Crystal; Symmetry; Functional; Remark; Cs2SnBr3I3–Rb2SnBr3I3 mixing energy (Fmm2 endmembers as reference) [meV per atom]
Br3 Cs1 I3 Rb1 Sn1; C2, #5; GGA-PBEsol; doubtful: the cell and its end members may not have kept one structure; 0.477